Computed values

| crystal | symmetry | case | method | ¹³C Fermi contact term a [MHz] | dipolar ¹³C hyperfine coupling constant T (A∥ = a_iso + 2T) [MHz] | atomic spin population (Voronoi partitioning) [electrons] |
|---|---|---|---|---|---|---|
| 3C-SiC | F4̄3m | chromium-on-silicon substitution, 3C polytype, charge 0, spin 1, about Td symmetry, nucleus: C with 3 Si at 1.88 Å and 1 Cr at 1.95 Å, 1.95 Å from the atom with the most spin, mean of 4 alike | DD-PBE0 on HSE06 geometries | -19.5 | -0.96 | -0.048 |